tetragonal NiPt3Fe4 in No. 123, (110)-oriented surface, 5.6 Å thick film by HSEsol => net moment 1.92 μB/atom
Ga2PtCa, slab model of the (010) surface, ~10 Å thick, outermost Ca replaced by Eu by PBEsol => net moment 0.88 μB/atom
trigonal MnNaRb2H6 in No. 164, (11-20)-oriented surface, 8.9 Å thick film by PBEsol => net moment 0.20 μB/atom
tetragonal GaZn2Co2 in No. 127, (100)-oriented surface, 5.9 Å thick film by HSE06 => net moment 0.68 μB/atom
Ir3FeRu, slab model of the (001) surface, thickness ≈ 10 Å, indices referred to the ordered cell, Pd substituted for the outermost Ir by PBEsol => net moment 0.35 μB/atom
cubic AlPdCoSc in No. 216 by r²SCAN => net moment 0.25 μB/atom
tetragonal Co3Ti in No. 139, (100)-oriented surface, 3.6 Å thick film by r²SCAN (remark: doubtful) => net moment 0.91 μB/atom
tetragonal RuMnBaP2 in No. 119 by rMS-RPBEl => net moment 0.39 μB/atom
orthorhombic U3O8 (uranium(V,VI) oxide) in No. 65, (100)-oriented surface, 6.9 Å thick film by HSE12 => net moment 0.18 μB/atom
tetragonal VMn2GeN in No. 140 by BEEF-vdW => net moment 0.68 μB/atom
NiCo2Ir, slab model of the (11-20) surface, ~8 Å thick, outermost Co replaced by Rh by r²SCAN (remark: doubtful: this method may have relaxed the cell to another structure than the given one) => net moment 1.24 μB/atom
orthorhombic Ga5Co6Fe in No. 65, (010)-oriented surface, 18.1 Å thick film by r²SCAN => net moment 0.61 μB/atom
Ni8Pt2Fe, slab model of the (100) surface, thickness ≈ 12 Å, indices referred to the ordered cell, Co substituted for the outermost Pt by HSE06 => net moment 1.14 μB/atom
orthorhombic VZnO3 in No. 63 by LDA => net moment 0.20 μB/atom
VMoFe2 in P4/mmm, (110) surface, 3.9 Å film by r²SCAN (remark: doubtful) => net moment 0.57 μB/atom
Mn2Fe3Pd3Ni2 in P4mm, (110) surface, 5.7 Å film by PBEsol (remark: not the ground state) => net moment 1.95 μB/atom